Simulation summary

| compound | space group | system | functional | remark | result | expt. |
|---|---|---|---|---|---|---|
| BaSrHgSn | P4/mmm | 2 + 2 superlattice | MS-PBEl | doubtful: it includes the strain energy of another functional's geometry | ΔH_f -0.63 eV per atom | - |
| MgCdTeSe | P4/mmm | 1 + 1 superlattice | GGA-PBEsol | - | calculated E_gap 0.00 eV | - |
| O1-nickel dioxide | P-3m1, trigonal | - | r²SCAN | doubtful: it includes the strain energy of another functional's geometry | ΔH_f -0.88 eV per atom | - |
| Ba2SrMgSe2S2 | Pm | 3 + 3 superlattice | r²SCAN | - | electron band mass 0.47 m0 | - |
| Zr2Sn2S4Se3Te | P3m1, trigonal | 2 + 2 superlattice | r²SCAN+rVV10 | - | density of electronic states g(E) within roughly 0.4 eV on either side of the Fermi level 0.173 states/eV per atom | - |
| bct Sn | I4/mmm | - | GGA-PBEsol | - | incompressibility 55 GPa | bulk modulus = 56.65 GPa (body-centered tetragonal, high-pressure phase, extrapolated to zero pressure, diamond anvil XRD) |
| La4MgAgPb2 | P4/mmm, tetragonal | 1 + 1 superlattice | GGA-PBEsol | - | mean atomic volume 29.4 Å³/atom | - |
| RuPSe | P21/c, monoclinic | - | HSE06 | - | mean atomic volume 16.0 Å³/atom | - |
| CsKCAs2 | C2/m, monoclinic | 4 + 4 superlattice | HSE06 | - | volumetric mass density 2.971 g/cc; ⟨d_NN⟩ 2.335 Å; a-axis lattice constant 7.484 Å; unit-cell parameter b 7.321 Å; c 27.25 Å; ∠(a, c) of the conventional cell 91.68 ° | - |
| SrNiRuSiGe | Imm2 | 1 + 1 superlattice | SevenNet-0 (machine-learned potential) | - | θ_D^el 273.9 K | - |
| MoPdNi2Ge2 | P4mm, tetragonal | - | PBEsol+DMFT | - | maximum dynamically screened moment of a d shell in the paramagnetic state 0.273 Bohr magnetons; instantaneous d-shell moment (maximum over sites) 1.810 Bohr magnetons; quasiparticle mass enhancement factor m*/m_b 1.298 | - |
| MgIr2Sn2 | Pmmn, orthorhombic | - | r²SCAN | - | ΔH_f -0.39 eV per atom | - |
| Hf2Ti2PdCu | Cmmm, orthorhombic | 1 + 1 superlattice | PBEsol+DMFT | - | calculated E_gap 0.00 eV | - |
| AgCuAuI4 | I-4, tetragonal | - | r²SCAN | - | calculated E_gap 0.00 eV | - |
| In4HgSeTeS | Pm, monoclinic | 2 + 2 superlattice | r²SCAN | - | density of electronic states g(E) within roughly 0.4 eV on either side of the Fermi level 0.318 states/eV per atom | - |
| Cd2TeSSe4 | C2/m, monoclinic | 1 + 1 superlattice | SevenNet-0 (machine-learned potential) | - | ΔH_f -0.12 eV per atom | - |
| IrFe2Co2Ni | P2, monoclinic | 1 + 1 superlattice | r²SCAN | - | density of electronic states g(E) within roughly 0.4 eV on either side of the Fermi level 0.838 states/eV per atom; near-E_F spin polarization -43.97 %; largest local spin magnetic moment μ_spin 2.910 Bohr magnetons | - |
| Cs2MnCdBr6 | P-6m2, hexagonal | 2 + 2 superlattice | GGA-PBEsol | not the ground state | electron band mass 2.72 m0 | - |
| La4Se3S3 | Pm | 1 + 1 superlattice | GGA-PBEsol | - | mean Se–neighbor distance (4 nearest neighbors) 2.983 Å; mean S–neighbor distance (4 nearest neighbors) 2.960 Å | - |
| Sr2Ag2AsBi | P3m1, trigonal | - | r²SCAN | doubtful | reflectivity R(λ = 589 nm) 44.66 %; index of refraction n for 589 nm light 4.705; Im(ñ) at 589 nm 1.208; index of refraction n for 193 nm light 1.489; Im(ñ) at 193 nm 1.654 | - |
| LaRhBN | P4/nmm, tetragonal | - | r²SCAN | - | mean atomic volume 14.1 Å³/atom | - |
| Sr4CuAuBi2 | P4/nmm, tetragonal | 2 + 2 superlattice | HSE06 | - | calculated E_gap 0.43 eV | - |
| TaNbN2 | Pbcm, orthorhombic | 2 + 2 superlattice | r²SCAN | - | density of electronic states g(E) within roughly 0.4 eV on either side of the Fermi level 0.179 states/eV per atom | - |
| Li2Cd2Ag | P4/n, tetragonal | 2 + 2 superlattice | r²SCAN | - | calculated E_gap 0.00 eV | - |
| Cu3FeS4 | P-43m, cubic | - | GGA-PBEsol | - | mean atomic volume 18.2 Å³/atom | - |
| CaMnSbH | P4/nmm, tetragonal | - | GGA-PBEsol | not the ground state | ΔH_f -0.43 eV per atom | - |
| W4RuRhAg2 | P4/mmm | 1 + 1 superlattice | PET-MAD-S 1.6 (machine-learned potential) | - | ΔH_f 0.51 eV per atom | - |
| YLu | P-3m1 | 4 + 4 superlattice | r²SCAN+SOC | - | mean atomic volume 31.1 Å³/atom | - |
| Co4Pt2Cu3Ni3 | Pmc21, orthorhombic | 2 + 2 superlattice | GGA-PBEsol | - | mean Cu–neighbor distance (12 nearest neighbors) 2.544 Å | - |
| Sc2Te3 | I41md | - | r²SCAN | doubtful | direction-averaged hole mass m_h (harmonic mean) 1.502 m0 | - |
| 2H-silicon carbide | P63mc, hexagonal | - | GFN1-xTB (tight binding) | - | incompressibility 203 GPa | SiC (phase not stated): bulk modulus = 221.14 GPa (ceramic, 298 K, hot-pressed) |
| Mo4C3 | R-3m, rhombohedral | - | HSE06 | - | density of electronic states g(E) within roughly 0.4 eV on either side of the Fermi level 0.386 states/eV per atom | - |